Calculated properties

Task: estimate the MACE-MPA-0 (machine-learned potential) result for CrTaO4 (100) (space group Pmn21, no. 31) (9.1 Å thick film).
Answer: surface energy 1.2 J/m²

Q: What does vdW-DF-cx give for In substituting for W in WMoTe4 (space group P-6m2) (1 in 4) (remark: doubtful: it includes the strain energy of another functional's geometry)?
A: The substitution energy is 1.8 eV.

Task: estimate the AM05 result for Cs2CaSnBr6 (space group P4/mmm, no. 123).
Answer: theoretical band gap 1.3 eV

Q: What does PBE+D3(BJ) give for the (100) surface of Al5P4As (space group I-4) (13.1 Å film)?
A: The theoretical smallest direct gap is 0.933 eV.